r²SCAN predicts that the (010) facet of Fe₂GeO₅ [Pmc2₁] has an IP of 6.64 eV.
r2SCAN+rVV10 predicts that PtZrIrS₅ [P2/m] has an energy above the convex hull of competing phases of 56 meV/atom, an E_coh of 5.33 eV atom⁻¹ and a DOS at the Fermi level of 0.08 per eV per atom.
r2SCAN+rVV10 gives MgPNS2 [P42/mcm] a crystal density of 2.21 g cm⁻³, an energy above the convex hull of competing phases of 321 meV/atom and an E_coh of 3.92 eV atom⁻¹.
r²SCAN gives SrRhAl [P4/nmm] a formation enthalpy of -0.63 eV atom⁻¹.
r2SCAN+U gives Ni2Rh2O5 [P321] a mean atomic volume of 10.1 A^3/atom.
r²SCAN gives CsBeVS3 [P21/m] a calculated energy gap of 0.58 eV.
r2SCAN+rVV10 gives MgZr2SnO6 [P-1] a net spin moment of 0.00 μB per atom.
r²SCAN predicts that Sr₂MoO₅ [P2₁2₁2₁] has a mean atomic volume of 13.8 A^3/atom.
r²SCAN gives CuSc3O5 [P-1] a formation enthalpy of -3.22 eV atom⁻¹.
r2SCAN+rVV10 gives the (11-1) facet of Na₂Sn₂Se₃ [C2/c] a surface energy of 0.37 J/m2.
r2SCAN+U predicts that BaCuFeO₃ [I4/mmm] has a net spin moment of 0.00 μB per atom.
r²SCAN gives BaAg₃P [P3m1] a mean atomic volume of 23.1 A^3/atom.
r²SCAN gives Cu₃GaO₃ [P1] a formation enthalpy of -1.04 eV atom⁻¹.
r²SCAN gives CoMoN₂ [P6₃/mmc] (non-spin-polarized) a mean atomic volume of 9.0 A^3/atom.
r²SCAN gives the (100) surface of Mg2SiO4 [Fd-3m] an IP of 7.74 eV.
r²SCAN gives the (111) facet of Fe₁₃V₈O₃₂ [C2/m] a surface energy of 1.12 J/m2.